Within hybrid DFT (HSE06), Cr_W in WAl₅ in P6₃22 (sublattice concentration 1/6) is found to have a density of states within about 0.4 eV of the Fermi level of 0.157 states/eV per atom.

Within BEEF-vdW, CoPd₂Cu₃Sn₂ in Pmmm is found to have a density of states within about 0.4 eV of the Fermi level of 0.598 states/eV per atom.

Neutral V_Ti (next to 1 Al, 1 Nb, 8 Ru and 4 Ti) in Ti₃Nb₂Ru₆Al in Pmm2 (24 atoms per supercell) was studied in DFT-PBEsol (remark: doubtful: the average over energy may be far from the value at the Fermi level itself, and can even change the other way), where its density of states within about 0.4 eV of the Fermi level equals 0.383 states/eV per atom.

Within hybrid DFT (HSE06), neutral Bᵢ in Pt₃CuAl₆ in P3m1 (40 atoms per supercell) is found to have a density of states within about 0.4 eV of the Fermi level of 0.151 states/eV per atom.

Bi_Te in Ag₂ZnGeTe₄ in I-42m (sublattice concentration 1/16) was studied in DFT (r2SCAN), where its density of states within about 0.4 eV of the Fermi level equals 0.217 states/eV per atom.

Within DFT (r2SCAN), neutral Nᵢ in Hf₄GeC₂Bi in P-6m2 (32 atoms per supercell) is found to have a density of states within about 0.4 eV of the Fermi level of 0.350 states/eV per atom.

Pb_In in Ba₃InO in R-3m (sublattice concentration 1/7) was studied in DFT (r2SCAN), where its density of states within about 0.4 eV of the Fermi level equals 0.693 states/eV per atom.

Within r²SCAN+rVV10, a neutral Fe vacancy in YNb2Fe2 in I4/mmm (25-atom cell) (remark: doubtful) is found to have a density of states within about 0.4 eV of the Fermi level of 0.801 states/eV per atom, a spin polarisation near the Fermi level of -5.74 %, a net spin moment of the cell of 1.399 μB and a largest spin moment on one atom of 3.126 μB.